Computed values

BaY4In5 (P4/mmm), (110) surface, 10.7 Å film; SOGGA; E_vac − E_F: 3.31 eV
Ti₄Zn (I4/mmm), neutral vacant Ti site (VTi) (next to 8 Ti and 4 Zn), 25 atoms/cell; HSE12s; mean density of states in a window of roughly ±0.4 eV centred on E_F: 0.742 states/eV per atom
Mn₂SnS₆ (C2/m); BEEF-vdW; largest atomic spin magnetic moment: 3.001 μ_B
LaCu₇O₁₂ (Im-3), neutral interstitial O (Oᵢ), 40 atoms/cell; r²SCAN; mean density of states in a window of roughly ±0.4 eV centred on E_F: 0.373 states/eV per atom
CsSnSb (P63mc), (11-20) surface, 6.7 Å film; HSE06; ionization energy: 3.14 eV
LiLuSe2 (R-3m); PBEsol; bulk modulus B: 47 GPa
Li₂BaSiTe₄(100) slab (I-42m), thickness t = 11.2 Å; r²SCAN; surface energy γ: 0.33 J m⁻²
Cu2CdO4 (Fd-3m); SevenNet-l3i5 (machine-learned potential); E_form: -0.55 eV/atom
TiNiCuZn (F-43m), Fe incorporated on the Cu sublattice (FeCu), 1 in every 8 substituted; MVS; mean density of states in a window of roughly ±0.4 eV centred on E_F: 0.652 states/eV per atom
BaScAuTe₃ (P2₁/m); r²SCAN; mean atomic volume: 31.4 A^3/atom
V₂MnBr₆ (C2/m), 2D form, 2L; rVV10 (remark: not the ground state); largest atomic spin magnetic moment: 4.538 μ_B
PuOCl (P4/nmm); PBEsol+U+SOC; largest atomic spin magnetic moment: 4.794 μ_B; max. abs. orbital moment on a single atom: 1.777 μ_B
ordered Hf₀.₅Ti₀.₅MoWO₉ (I4mm); PBEsol; spin polarization near the Fermi level: -39.33 %; largest atomic spin magnetic moment: 0.509 μ_B
Y₃Ni₈Ga (Cm), neutral Ga-on-Y antisite (GaY) (next to 1 Ga, 12 Ni and 3 Y), 36 atoms/cell; HSE06; mean density of states in a window of roughly ±0.4 eV centred on E_F: 0.513 states/eV per atom
Sc₄AsTe₃Se (Cm); PBEsol; mean density of states in a window of roughly ±0.4 eV centred on E_F: 0.355 states/eV per atom; G_H: 37.51 GPa; Hill Young's modulus E_H: 92.36 GPa; highest phonon frequency at q = 0 for the cell used in the calculation: 248.1 cm-1; ΔE_mix vs. I4/m Sc₄AsSe₄ and I4/m Sc₄AsTe₄: 18.32 meV atom⁻¹; Poisson's ratio (Hill): 0.231
MnFeBr₄ (R-3m), Se incorporated on the Br sublattice (SeBr) (next to 3 Mn), 1 in every 16 substituted; r²SCAN+rVV10; cell parameter a: 3.757 Å; lattice constant c: 37.50 Å; average nearest-neighbor distance at the 3-coordinate dopant site: 2.525 Å; change in average atomic volume: -0.571 %
NbV₂ (Fd-3m), W incorporated on the Nb sublattice (W(Nb)), 1 in every 8 substituted; r²SCAN; cell parameter a: 7.106 Å; average nearest-neighbor distance at the 16-coordinate dopant site: 2.958 Å; change in average atomic volume: -0.873 %
Ca₂Pt₂Ge(100) slab (Fdd2), thickness t = 9.7 Å; r²SCAN; E_vac − E_F: 3.51 eV
Ru3PtPd2Si3 (Pm), Ag substituting for Pt, 1 in 4; HSE12s; mean density of states in a window of roughly ±0.4 eV centred on E_F: 0.462 states/eV per atom
A15 V₃Au, Ta incorporated on the Au sublattice (Ta(Au)), 1 in every 8 substituted; PBEsol; mean density of states in a window of roughly ±0.4 eV centred on E_F: 1.291 states/eV per atom
Rh₂B(001) slab (Pnnm), thickness t = 7.9 Å; HSE06 (remark: doubtful: it includes the strain energy of another functional's geometry); surface energy γ: 2.69 J m⁻²
Sc₄CNSe₂ (P2/m); MGGAC; mean density of states in a window of roughly ±0.4 eV centred on E_F: 0.278 states/eV per atom
CdGa6N2P5 (C2), middle pair; PBEsol (remark: doubtful: the reference from which the result counts may be unsound); defect pairing energy (negative when pairing is favourable): -0.088 eV
BaPdSi(001) slab (P2₁3), thickness t = 6.6 Å; r²SCAN; avg. NN distance r_NN: 2.587 Å; slab thickness between the outermost nuclei: 5.170 Å; shortest nearest-neighbor distance: 2.303 Å